Calculated properties

## fct PtFe(110) slab, 7.6 Å slab
DFT-PBEsol results
specific surface energy: 2.56 J m⁻²

## InBAs2(11-20) slab (space group #156), 7.5 Å slab
DFT-PBE results
remark: doubtful: it includes the strain energy of another functional's geometry
specific surface energy: -0.06 J m⁻²

## InGaNAs (space group R3m), (11-20) surface, 5.4 Å film
DFT-r2SCAN results
specific surface energy: 0.19 J m⁻²

## PtSeTe(11-20) slab (space group #156), 3.9 Å slab
DFT (LDA) results
remark: doubtful: it includes the strain energy of another functional's geometry
specific surface energy: 0.81 J m⁻²

## TiVO4(010) slab (space group #65), 13.2 Å slab
SevenNet-0 (machine-learned potential) results
specific surface energy: 0.36 J m⁻²

## Th2S3-type titanium(III) oxide(100) slab (space group #62), 7.9 Å slab
PET-OMAD-S (machine-learned potential) results
specific surface energy: 1.64 J m⁻²

## C40 niobium disilicide(0001) slab, 4.4 Å slab
DFT (LDA) results
remark: doubtful: it includes the strain energy of another functional's geometry
specific surface energy: 2.41 J m⁻²

## NbPSe(100) slab (space group #71), 8.6 Å slab
rev-vdW-DF2 results
remark: doubtful: it includes the strain energy of another functional's geometry
specific surface energy: 1.47 J m⁻²

## La2ScInO6(010) slab (space group #14), 5.7 Å slab
DFT-PBE results
specific surface energy: 1.02 J m⁻²

## ordered AlP0.6As0.4(100) slab (space group #44), 3.9 Å slab
PET-MAD-S 1.6 (machine-learned potential) results
specific surface energy: 0.73 J m⁻²

## rhombohedral lithium niobate(11-20) slab (space group #161), 10.3 Å slab
DFT-PBE results
remark: doubtful: it includes the strain energy of another functional's geometry
specific surface energy: 0.91 J m⁻²

## C54 titanium disilicide(001) slab, 4.3 Å slab
DFT-PBEsol results
specific surface energy: 2.07 J m⁻²

## SbPbAsO6 (space group P312), (11-20) surface, 10.4 Å film
DFT-r2SCAN results
specific surface energy: 0.93 J m⁻²

## Sc5InN6(100) slab (space group #12), 9.6 Å slab
DFT-PBEsol results
specific surface energy: 2.78 J m⁻²

## Ru2PtNi(110) slab (space group #99), 7.6 Å slab
DFT-PBE results
specific surface energy: 2.46 J m⁻²

## MgCdS2 (space group R3m), (11-20) surface, 4.1 Å film
vdW-DF results
remark: doubtful: it includes the strain energy of another functional's geometry
specific surface energy: 0.53 J m⁻²